Computed values

According to r2SCAN+rVV10, the band of the Ru-C stretch of CH bonded to two C and Ru (one mode per cell) at the reacting site before the step O-Ru(C5H5)* + HCOOH → O-Ru(O2CH)* + CpH (earlier: RuCp2 binds at O-H and loses Cp as CpH) on α-cristobalite SiO₂(101) surface with 4.9 single silanol groups per nm² (1.6 nm² per periodic cell) (remark: such values missed their lab check in r2SCAN+rVV10; less sure, as it couples to atoms that were held) has a harmonic wavenumber of 457 cm-1 and a harmonic wavenumber with D in place of H of 432 cm-1.